Computed values

At the r2SCAN on r2SCAN+rVV10 geometries level, the reaction Na-O + NH3 → Na-NH2 + H-O of one molecule with one Na-O bond in amorphous Na2Si2O5 (at one 2.24 Å bond picked as typical, with the attacked Na bonded to 5 O, and the leaving O to 1 Si and 3 Na at angles of 86°, 116° and 120° to the bond) (remark: barely checked against measurements; a learned potential made the glass; other bonds change too; probably about 0.2 eV too low, to judge by coupled cluster on molecules; the search is unsure in glasses with a metal; the attacked bond doesn't fully break; includes a lasting rearrangement of the glass; a higher saddle may lie on the way) shows a relative TS energy ΔE_TS (w.r.t. the gas-phase reactant and guest-free glass) of 1.91 eV.